mBEEF predicts that ScCd2BiO6 (R3) has a formation energy of -1.80 eV per atom.

DFT (LDA) gives ordered MgSn0.5Ge0.5P2 (I-4) (remark: doubtful: it includes the strain energy of another functional's geometry) a formation energy of -0.30 eV per atom.

PET-MAD-S 1.6+D3(BJ) (machine-learned potential) predicts that ordered Mg0.25Hg0.75Se (I-42m) has a formation energy of -0.54 eV per atom.

DFT (LDA) predicts that half-Heusler lanthanum platinum bismuthide has a formation energy of -1.04 eV per atom.

BLYP predicts that B11 TiAu has a formation energy of -0.42 eV per atom.

DFT-HSE06 predicts that PtSi2 (Fm-3m) has a formation energy of -0.50 eV per atom.

r2SCAN+SOC gives Cu2GaBS4 (I-4) a formation energy of -0.59 eV per atom.

PET-MAD-S 1.6 (machine-learned potential) gives RuPtGa2 (P4/mmm) a formation energy of -0.55 eV per atom.

DFT-r2SCAN gives ordered Mg0.5Zn0.5Se (R-3m) a formation energy of -0.97 eV per atom.

r2SCAN+rVV10 gives NiHfN2 (I41/amd) (remark: not the ground state; doubtful) a formation energy of -0.93 eV per atom.

rVV10 gives VZnSe2 (P-4m2) a formation energy of -0.28 eV per atom.

DFT-HSE06 predicts that LaMoN3 (Pmc21) has a formation energy of -0.90 eV per atom.

TM gives Ti4CuAl3 (P4/mmm) (remark: doubtful: it includes the strain energy of another functional's geometry) a formation energy of -0.34 eV per atom.

DFT (LDA) predicts that Ga2AlP2N (Cm) has a formation energy of -0.50 eV per atom.

optB88-vdW predicts that Ta2AuAl (Cmm2) has a formation energy of -0.16 eV per atom.

SevenNet-l3i5 (machine-learned potential) gives Ca2PtN2 (I4/mmm) a formation energy of -0.71 eV per atom.

DFT-PBEsol predicts that Ti8MgCd3 (C2/m) has a formation energy of -0.08 eV per atom.

DFT-r2SCAN gives ordered Cd0.5Zn0.5SnAs2 (I-4) a formation energy of -0.23 eV per atom.

LAK gives ordered MgSi0.5Ge0.5Se3 (R3) (remark: doubtful: it includes the strain energy of another functional's geometry) a formation energy of -0.53 eV per atom.

DFT-HSE06 predicts that V3C2Si (P63/mmc) has a formation energy of -0.62 eV per atom.

PET-OMAD-S (machine-learned potential) gives Pt3Cu5 (R-3m) a formation energy of -0.14 eV per atom.

DFT-r2SCAN predicts that ordered InP0.25As0.5Sb0.25 (P-42m) has a formation energy of -0.32 eV per atom.

PET-MAD-S 1.6 (machine-learned potential) gives Bi2AsS (R-3m) (remark: doubtful: it relaxed to a cell whose proportions differ from the given one's by over 8%) a formation energy of -0.09 eV per atom.

DFT-HSE06 gives KNaSe6At2 (R3) a formation energy of -0.37 eV per atom.